Calculated properties

TiSi2S6 in #162 by MACE-MPA-0 (machine-learned potential) -> atomic volume 17.6 Å3/atom
ScPdAg in #194 by HSE06 (remark: doubtful: it includes the strain energy of another functional's geometry) -> formation energy -0.67 eV atom⁻¹
LaNiN in #131 by PBEsol -> electronic density of states near the Fermi level (within about 0.2 eV) 0.531 states/eV per atom, GH 48.05 GPa, isotropic Young's modulus in the Voigt–Reuss–Hill (VRH) scheme 129.1 GPa, C11 258.0 GPa, C12 96.82 GPa, C13 85.40 GPa
Zr3S2Se4 in #146 by rVV10 -> compression modulus 36 GPa
Cd3STeSe in Cm by PBEsol+D3(BJ) (remark: doubtful: it includes the strain energy of another functional's geometry) -> formation energy -0.44 eV atom⁻¹
Fe4BiAs in #74 by PBEsol -> magnetization M 1.57 μB per atom
Ba3SrAg4S6 in Cm by OFR2 -> formation energy -1.35 eV atom⁻¹
MgCdHgS3 in Imm2 by HSE06 -> calculated direct band gap 2.036 eV
Hg2Zn4S5Se in #160 by CAM-B3LYP -> calculated Eg 4.09 eV
PdS2F in #20 by HSE06 -> lowest zone-center optical phonon frequency (negative if imaginary) 105.8 cm-1
CdCl2 in #166 by LDA -> atomic volume 22.1 Å3/atom
VCoGe in #216 by HLE16 -> electron effective mass m* 0.29 m0